Calculated properties

B2GP-PLYP-D3(BJ)//ωB97X-D3(BJ) predicts that the electron-attachment-induced cleavage of vapor-phase SiBrI into neutral SiBr and the atomic iodine anion (remark: not checked against measurements) has a thermodynamic energy threshold E_thr at 0 K of -0.02 eV.
PBE0-D3(BJ)//ωB97X-D3(BJ) predicts that the gas-phase DEA reaction (SiF3)2O + e⁻ → SiF3OSiF2⁻ + F (parent molecule: hexafluorodisiloxane) (remark: not checked against measurements) has a thermodynamic energy threshold E_thr at 0 K of 4.15 eV.
PBE0-D3(BJ)//ωB97X-D3(BJ) predicts that the polar dissociation of an isolated CF3CH2OH molecule to CF2CH2OH⁺ and F⁻ by electron impact (parent molecule: 2,2,2-trifluoroethanol) (remark: not checked against measurements) has a thermodynamic energy threshold E_thr at 0 K of 9.91 eV.
ωB97M-V//ωB97X-D3(BJ) gives the gas-phase dissociative ionization e⁻ + VO(OMe)3 → V(OMe)3 + O⁺ + 2 e⁻ (remark: not checked against measurements) a thermodynamic energy threshold E_thr at 0 K of 19.59 eV.
B2GP-PLYP-D3(BJ)//ωB97X-D3(BJ) gives the gas-phase dissociative ionization e⁻ + SiH3(NSi2H6) → SiH2(NSi2H6) + H⁺ + 2 e⁻ (remark: not checked against measurements) a thermodynamic energy threshold E_thr at 0 K of 17.36 eV.
r²SCAN-D4//ωB97X-D3(BJ) gives the electron-attachment-induced cleavage of vapor-phase SeO2Cl2 into neutral SeO2Cl and the atomic chlorine anion (remark: not checked against measurements) a thermodynamic energy threshold E_thr at 0 K of -1.64 eV.
B2GP-PLYP-D3(BJ)//ωB97X-D3(BJ) gives the gas-phase dissociative electron attachment e⁻ + Mo(NtBu)2Br2 → Mo(NtBu)Br2⁻ + NtBu (remark: not checked against measurements; the double hybrid and the other functionals disagree; a ground state's spin is unsure) a thermodynamic energy threshold E_thr at 0 K of 3.69 eV.
PBE0-D3(BJ)//ωB97X-D3(BJ) predicts that the gas-phase dissociative ionization e⁻ + HfCl3(NHtBu) → HfCl3⁺ + NHtBu + 2 e⁻ (remark: not checked against measurements) has a thermodynamic energy threshold E_thr at 0 K of 12.19 eV.
CCSD(T)//ωB97X-D3(BJ) predicts that the EI fragmentation SnH3(OH) + e⁻ → [OH]⁺ + SnH3 + 2e⁻ (gas phase) (remark: not checked against measurements) has a thermodynamic energy threshold E_thr at 0 K of 16.82 eV.
ωB97M-V//ωB97X-D3(BJ) predicts that the gas-phase dissociative ionization e⁻ + CoMe(CO) → Co(CO)⁺ + CH3 + 2 e⁻ (remark: not checked against measurements) has a thermodynamic energy threshold E_thr at 0 K of 9.42 eV.
B2GP-PLYP-D3(BJ)//ωB97X-D3(BJ) predicts that the gas-phase dissociative electron attachment e⁻ + GeFCl → GeF⁻ + Cl (remark: not checked against measurements) has a thermodynamic energy threshold E_thr at 0 K of 3.27 eV.
r²SCAN-D4//ωB97X-D3(BJ) predicts that the gas-phase ion-pair formation e⁻ + Zr(allyl)Cl3 → ZrCl3⁻ + allyl⁺ + e⁻ (remark: not checked against measurements; a ground state's spin is unsure) has a thermodynamic energy threshold E_thr at 0 K of 9.59 eV.
r²SCAN-D4//ωB97X-D3(BJ) gives the gas-phase dissociative ionization e⁻ + TiF4(NHMe2) → TiF3(NHMe2)⁺ + F + 2 e⁻ (remark: not checked against measurements) a thermodynamic energy threshold E_thr at 0 K of 12.24 eV.
r²SCAN-D4//ωB97X-D3(BJ) gives the gas-phase dissociative ionization e⁻ + TaCl3(NMe2) → TaCl2(NMe2) + Cl⁺ + 2 e⁻ (remark: not checked against measurements; a ground state's spin is unsure) a thermodynamic energy threshold E_thr at 0 K of 17.70 eV.
B2GP-PLYP-D3(BJ)//ωB97X-D3(BJ) predicts that the appearance of H⁺ from gaseous TeHI under electron impact (co-products: TeI + 2 e⁻) (remark: not checked against measurements) has a thermodynamic energy threshold E_thr at 0 K of 15.99 eV.
r²SCAN-D4//ωB97X-D3(BJ) gives the gas-phase dissociative ionization e⁻ + ZrF(OH)2 → Zr(OH)2⁺ + F + 2 e⁻ (remark: not checked against measurements) a thermodynamic energy threshold E_thr at 0 K of 13.05 eV.
r²SCAN-D4//ωB97X-D3(BJ) predicts that the gas-phase dissociative ionization e⁻ + Rh(MeCp)(cod) → Rh(MeCp)⁺ + cod + 2 e⁻ (cod: 1,5-cyclooctadiene) (remark: not checked against measurements) has a thermodynamic energy threshold E_thr at 0 K of 10.15 eV.
ωB97M-V//ωB97X-D3(BJ) predicts that the electron-attachment-induced cleavage of vapor-phase WI6 into neutral WI5 and the atomic iodine anion (remark: not checked against measurements; far from the other functionals; the neutral has a lower form) has a thermodynamic energy threshold E_thr at 0 K of -2.73 eV.
CCSD(T)//ωB97X-D3(BJ) gives the gas-phase dissociative electron attachment e⁻ + SiOCl2 → SiCl2⁻ + O (remark: not checked against measurements) a thermodynamic energy threshold E_thr at 0 K of 4.30 eV.
B2GP-PLYP-D3(BJ)//ωB97X-D3(BJ) predicts that ion-pair production in the gas phase (e + In(OH)2 → In(OH)⁺ + OH⁻ + e) (remark: not checked against measurements) has a thermodynamic energy threshold E_thr at 0 K of 9.08 eV.
PBE0-D3(BJ)//ωB97X-D3(BJ) gives the gas-phase dissociative electron attachment e⁻ + SiMe3(OiPr) → SiMe2(OiPr) + CH3⁻ (remark: not checked against measurements) a thermodynamic energy threshold E_thr at 0 K of 3.90 eV.
ωB97M-V//ωB97X-D3(BJ) gives the gas-phase dissociative ionization e⁻ + InCl3(NMe3) → InCl3 + NMe3⁺ + 2 e⁻ (remark: not checked against measurements) a thermodynamic energy threshold E_thr at 0 K of 9.31 eV.
ωB97M-V//ωB97X-D3(BJ) gives the polar dissociation of an isolated AlI2 molecule to AlI⁺ and I⁻ by electron impact (remark: not checked against measurements) a thermodynamic energy threshold E_thr at 0 K of 7.29 eV.
CCSD(T)//ωB97X-D3(BJ) gives the electron-attachment-induced cleavage of vapor-phase Ni(O)H into neutral NiO and the atomic hydrogen anion (remark: not checked against measurements; a ground state's spin is unsure) a thermodynamic energy threshold E_thr at 0 K of 1.08 eV.
PBE0-D3(BJ)//ωB97X-D3(BJ) predicts that the gas-phase dissociative electron attachment e⁻ + Ni(OAc)2 → Ni(OAc)⁻ + OAc (remark: not checked against measurements; a ground state's spin is unsure) has a thermodynamic energy threshold E_thr at 0 K of 3.24 eV.
PBE0-D3(BJ)//ωB97X-D3(BJ) gives the gas-phase ion-pair formation e⁻ + i-C3F7CN → i-C3F7⁺ + CN⁻ + e⁻ (parent molecule: heptafluoroisobutyronitrile) (remark: not checked against measurements) a thermodynamic energy threshold E_thr at 0 K of 10.83 eV.
ωB97M-V//ωB97X-D3(BJ) gives the gas-phase ion-pair formation e⁻ + CH2SH → H2CS⁺ + H⁻ + e⁻ (parent molecule: sulfanylmethyl radical) (remark: not checked against measurements) a thermodynamic energy threshold E_thr at 0 K of 10.37 eV.
B2GP-PLYP-D3(BJ)//ωB97X-D3(BJ) predicts that the gas-phase dissociative electron attachment e⁻ + SiH2(NEt2)2 → SiH(NEt2)2⁻ + H (remark: not checked against measurements) has a thermodynamic energy threshold E_thr at 0 K of 2.87 eV.
r²SCAN-D4//ωB97X-D3(BJ) gives the gas-phase dissociative electron attachment e⁻ + AlCl(NMe2)2 → Al(NMe2)2⁻ + Cl (remark: not checked against measurements) a thermodynamic energy threshold E_thr at 0 K of 4.09 eV.
B2GP-PLYP-D3(BJ)//ωB97X-D3(BJ) gives GaBr3⁻ formation from gaseous GaBr3(CO) by electron-induced dipolar dissociation with loss of CO⁺ (remark: not checked against measurements) a thermodynamic energy threshold E_thr at 0 K of 12.34 eV.
B2GP-PLYP-D3(BJ)//ωB97X-D3(BJ) gives the appearance of Cl⁺ from gaseous MoCl(NH2) under electron impact (co-products: Mo(NH2) + 2 e⁻) (remark: not checked against measurements; a structure keeps a stray imaginary mode) a thermodynamic energy threshold E_thr at 0 K of 17.38 eV.
B2GP-PLYP-D3(BJ)//ωB97X-D3(BJ) gives the gas-phase electron-impact dissociative ionization e + SrF2 → SrF⁺ + F + 2e (remark: not checked against measurements) a thermodynamic energy threshold E_thr at 0 K of 11.25 eV.